Simulation summary

Formula	Space group	Theory	Remark	Energy of formation [eV per atom]	experiment
Al7GaP4As4	Pmm2	PET-OMAD-S (machine-learned potential)	-	-0.48	-
Ba3SnTi2O9	Cmmm	PBEsol	-	-2.92	-
B3 HfN	-	PBE	doubtful: it includes the strain energy of another functional's geometry	-1.45	HfN (B1, Fm-3m): formation enthalpy -88.2 kcal/mol (298 K)
Ga6NSb5	No. 8	PET-OMAD-S (machine-learned potential)	-	-0.01	-
CdPtCl6	R-3m	rSCAN	doubtful: it includes the strain energy of another functional's geometry	-0.86	-
Pt4Sn3Si3	P-6m2	PBE	-	-0.38	-
Fe4CoO5	No. 139	PBEsol	-	-0.84	-
In3AsSb2	No. 156	PBE	-	-0.16	-